Simulation summary

We ran PBE+D3 on MgHg2Te3 (#119) and found that its volume per atom is 35.1 Å³/atom.